Calculated properties

## HfV2WN2 in P4mm
MACE-MPA-0 (machine-learned potential) results
atomic volume: 12 Å³ per atom

## cubic Co4NbNi in No. 216, neutral nickel vacancy defect (v_Ni), supercell size: 24 atoms, reference: pure elements
MACE-MPA-0 (machine-learned potential) results
formation enthalpy: 1.9 eV

## hexagonal PRhTi in No. 189
DFT-PBEsol results
lattice parameter a: 6.217 angstrom
cell parameter along the c axis: 3.625 angstrom
density: 7.461 g/cm^3
mean nearest-neighbour distance: 2.419 angstrom
minimum distance between any two atoms: 2.340 angstrom

## CoTeBr in C2/m
rVV10 results
atomic volume: 24 Å³ per atom

## LaCu2P2, (10-11) film, about 12 Å thick (on the ordered crystal's own axes)
DFT-PBEsol results
work function: 4.1 eV

## tetragonal MoW2(100) surface in No. 139, film thickness 11.0 Å
HSE03 results
calculated VBM–CBM gap: 0.0 eV

## monoclinic Ge3Si2Sn in No. 4
DFT-r2SCAN results
DOS within ~0.4 eV of E_F: 0.073 states/eV per atom

## LaTaO4 in Cmc21, Gd substituting for Ta, 1 in 4
AM05+U results
total spin magnetic moment of the cell: 7 μ_B
largest local magnetic moment (spin contribution): 6.861 μ_B

## rhombohedral CdInSSb(11-20) surface in No. 160, film thickness 11.0 Å
DFT-PBEsol results
electron affinity χ: 4.1 eV

## hexagonal AsC2SnTa4 in No. 187, tungsten incorporated on the tantalum sublattice (W_Ta) (site 1 of 2), 1 out of 16
rev-vdW-DF2 results
DOS within ~0.4 eV of E_F: 0.397 states/eV per atom

## hcp metallic lithium
DFT-r2SCAN results
calculated VBM–CBM gap: 0.0 eV
expt.: Li (bcc, Im-3m): band gap = 0 eV (a metal, no gap)

## hexagonal GaInO3 in No. 194, iron incorporated on the gallium sublattice (Fe_Ga), 1 out of 6
DFT-HSE06 results
calculated widest band gap in the vicinity of the Fermi level: 2.964 eV
calculated ε(lowest unoccupied) − ε(highest occupied): 2.964 eV
total spin magnetic moment of the cell: 5 μ_B
largest local magnetic moment (spin contribution): 4.185 μ_B
expt.: undoped GaInO3 (β-Ga2O3 type, C2/m): band gap = 3.3 eV (approximate)

## orthorhombic GaInLa3 in No. 69
DFT-PBEsol results
atomic volume: 29 Å³ per atom

## tetragonal Pt3Rh2(110) surface in No. 139, film thickness 3.9 Å
BEEF-vdW results
remark: doubtful
DOS within ~0.2 eV of E_F: 1.678 states/eV per atom

## tetragonal Fe3Pt(100) surface in No. 139, film thickness 3.7 Å
DFT-r2SCAN results
DOS within ~0.2 eV of E_F: 0.813 states/eV per atom
near-E_F spin polarization: -55.96 %
largest local magnetic moment (spin contribution): 3.347 μ_B

## RuFeP2 in Pmc21
r²SCAN+rVV10 results
net magnetic moment μ: 0.0 μ_B/atom

## rhombohedral AcCsS2(11-20) surface in No. 160, film thickness 8.8 Å
PET-MAD-S 1.6 (machine-learned potential) results
surface energy σ: 0.7 J m-2

## orthorhombic Ni2P3V4(010) surface in No. 38, film thickness 10.5 Å
DFT-HSE06 results
calculated VBM–CBM gap: 0.0 eV

## ScInS2 in P63/mmc, (11-20) surface, 3.7 Å film
DFT-HSE06 results
calculated minimum direct energy gap: 3.101 eV

## monoclinic Al7CaCu2Y2 in No. 12, neutral carbon interstitial (C_i), simulation box of 36 atoms
DFT-r2SCAN results
largest host-atom relaxation distance: 0.427 angstrom

## Si8CGe7 in Pm, Al substituting for Si (site 3 of 8), 1 in 16
DFT-r2SCAN results
DOS within ~0.4 eV of E_F: 0.132 states/eV per atom

## monoclinic Ag4SbSe4 in No. 12
DFT-r2SCAN results
remark: doubtful
DOS within ~0.2 eV of E_F: 0.268 states/eV per atom

## tetragonal BaNiSi(101) surface in No. 129, film thickness 11.1 Å
optB88-vdW results
remark: doubtful: it includes the strain energy of another functional's geometry
surface energy σ: 0.9 J m-2

## monoclinic ordered In0.6Ga0.4P0.8Sb0.2(010) surface in No. 8, film thickness 4.1 Å
HISS results
VBM depth below vacuum: 6.0 eV